First-principles data

Compound, Case, Method, Remark, Anharmonic frequency (Morse estimate) [cm^-1]
Q³ α-cristobalite SiO₂(101) surface (4.9 SiOH nm⁻²), "band of the O-H stretch of weakly hydrogen-bonded OH bonded to Si (the lower in wavenumber of 2 such; one mode per cell) at the reacting site before the step Hf-O-H* + HfCl4 → Hf-O-HfCl3* + HCl (earlier: HfCl4 binds at O-H and loses Cl as HCl, then H2O replaces the grafted group's Cl with OH, releasing HCl (three times)), 1.6 nm² cell", r²SCAN+rVV10, such values missed their lab check in r2SCAN+rVV10; rough for a hydrogen-bonded group, 3484
β-Si₃N₄(0001) surface terminated with 6.0 NH₂ and 6.0 NH per nm², "band of the N-H stretch of weakly hydrogen-bonded NH bonded to two Si (2 modes per cell) at the reacting site before the step N-H* + Si(nPr)Cl3 → N-Si(nPr)Cl2* + HCl, 1.5 nm² cell", r²SCAN+rVV10, such values missed their lab check in r2SCAN+rVV10; rough for a hydrogen-bonded group, 3222